When Pb2Hg4SSe5 (P3m1) is calculated with SOGGA11, the mean atomic volume is 35.2 Å³ per atom.
When GaAl7P2As6 (#25) is calculated with PET-MAD-S 1.6 (machine-learned potential), the incompressibility is 70 GPa.
We ran r²SCAN+D3(BJ) on C6H12N2S4 (#2) (remark: doubtful) and found that its electron effective mass m* is 0.64 m_e.
When Si2H2Cl4 (P21/c) (+1% uniaxial strain along [001]) is calculated with DFT (LDA) (remark: doubtful), the reciprocal of the direction-averaged inverse hole effective mass is 6.577 m_e.
We ran DFT-r2SCAN on PtNb (#166) and found that its electronic DOS in a window of about ±0.2 eV centered on the Fermi energy is 0.740 states/eV per atom, its G_VRH is 79.31 GPa, its E_Hill is 213.5 GPa, its E − E(Pmma) is 324.9 meV atom⁻¹, its νH is 0.346 and its isotropic aggregate VP is 4.802 km s⁻¹.
We ran MACE-MPA-0 (machine-learned potential) on Zn4CdMg2O7 (#160) and found that its wavenumber of the lowest-lying optical phonon at the Brillouin zone centre (negative if imaginary) is 38.12 cm⁻¹.
When Ni3Te4 (R-3m) is calculated with MACE-MPA-0 (machine-learned potential), the mean atomic volume is 21.1 Å³ per atom.
When Ga2Zn3Ni3 (#47) is calculated with DFT (LDA), the electronic DOS in a window of about ±0.2 eV centered on the Fermi energy is 0.437 states/eV per atom.
We ran DFT-PBEsol on NiLaSb (#194) (biaxially strained by +3.6% in the (10-10) plane, cell otherwise fixed) and found that its electronic DOS in a window of about ±0.2 eV centered on the Fermi energy is 0.536 states/eV per atom, its strain-induced change in total energy is 31.41 meV atom⁻¹ and its direction-averaged in-plane stress σip (positive for tension) is 5.686 GPa.
When BiSbAs2 (R3m) is calculated with mBEEF, the electronic DOS in a window of about ±0.2 eV centered on the Fermi energy is 0.160 states/eV per atom and the average electron speed at the Fermi level is 5.100 10⁵ m/s.
We ran GLLB-SC on Bi4Te4SeS (#10) (uniaxial [010] strain of -2.25%) and found that its calculated smallest direct gap is 0.808 eV.
When Cu7Hg (#225) is calculated with DFT (LDA), the calculated electronic band gap is 0.00 eV.